Computed values

At the ωB97M-V//ωB97X-D3(BJ) level, gaseous InCp (name: (cyclopentadienyl)indium) shows an E(cation, optimized) − E(cation, neutral geometry) of -0.56 eV.

At the r²SCAN level, the H–N complex (Hᵢ–Nᵢ) in 4H-silicon carbide in P6₃mc (4H structure, charge state 0, at the carbon site coordinated by 4 silicon atoms at 1.88 to 1.90 Å) (remark: such values missed their lab check; the frozen core may make Si's shifts 10 to 20% too large) shows a ΔEB(Si 2p) w.r.t. perfect bulk (initial-state approx., 1 atom, 1.6 Å from defect center) of -0.10 eV, a mean initial-state Si 2p binding energy shift of 2 atoms at 2.2 Å from the defect centre, relative to the pristine crystal of -0.35 eV, a ΔEB(Si 2p) w.r.t. perfect bulk (initial-state approx., 1 atom, 2.6 Å from defect center) of -0.06 eV, a mean initial-state Si 2p binding energy shift of 2 atoms at 3.1 Å from the defect centre, relative to the pristine crystal of 0.10 eV, a ΔEB(Si 2p) w.r.t. perfect bulk (initial-state approx., 1 atom, 3.4 Å from defect center) of 0.03 eV and a mean initial-state Si 2p binding energy shift of 2 atoms at 4.7 Å from the defect centre, relative to the pristine crystal of -0.20 eV.

At the HSE06 ΔSCF on r2SCAN geometries level, the metal atom (of those within 4 Å) whose 1s level changes most at an O vacancy (charge +2) in amorphous oxide with a metal composition of In:Ga:Zn = 2:1:1 (remark: not checked against measurements; a learned potential made the glass; some sites include a lasting rearrangement of the glass) shows a Ga 2p binding energy shift scatter (1σ, 4 sites where the selected atom is Ga) of 0.54 eV and an In 3d binding energy shift scatter (1σ, 13 sites where the selected atom is In) of 0.44 eV.

According to GGA-PBEsol, Cl substituting for Si at the coincidence interface of tetragonal MoSi2(110) with Si-terminated 3C-SiC(111) (one solute atom per 0.71 nm², matched at 4:9 surface cells, rotated by 0.1°, SiC strained by -2% and -2.3%) (remark: not checked against measurements; an idealized interface, with no sites tried inside the SiC) has a minimum segregation energy over all sites, relative to a substitutional site in bulk MoSi₂ (negative if bound) of -2.77 eV.

According to scalar-relativistic PBE0, an isolated Si⁰–P⁰ atom pair (head-on approach along the lowest potential curve found, at the stated c.m. energy) (remark: not checked against measurements) has a closest-approach distance at 1 eV of 1.553 Å, a closest-approach distance at 3 eV of 1.495 Å, a closest-approach distance at 10 eV of 1.359 Å, a closest-approach distance at 30 eV of 1.154 Å, a closest-approach distance at 100 eV of 0.855 Å and a closest-approach distance at 300 eV of 0.615 Å.

At the HSE06 (relaxed in HSE06) + transition-state theory with r2SCAN prefactors level, oxygen vacancy in amorphous In–Zn–O (In:Zn = 1:3) (153-atom supercell, sample 7) (remark: a learned potential made the glass; not checked against measurements; corrected for the glass's own relaxation) shows a log10 of the defect diffusion coefficient in cm²/s at 400 °C, with the Fermi level at the CBM and trapping at charge 0 of -11.1.

According to r2SCAN+rVV10, the reaction AsH3 → AsH2* + H* on Si₀.₅Ge₀.₅(100)-(2×1) with the dangling bond of each dimer atom saturated by one Cl (surface cell area 1.22 nm²) (remark: this method missed its lab check on barriers; one random arrangement of the alloy) has an Ea from the adsorbed state of 1.59 eV and a transition-state energy relative to the separated reactants of 1.44 eV.

According to rev-vdW-DF2, one Mg dopant at a first-layer Ta lattice site of the Ta(110) slab (remark: this method missed its lab check on pure metals) has a Mg_Ta defect formation energy with chemical potentials from solid Mg and solid Ta of -0.11 eV and a seg. energy (ref. like site at depth 4.6 Å, negative favors this site) of -1.17 eV.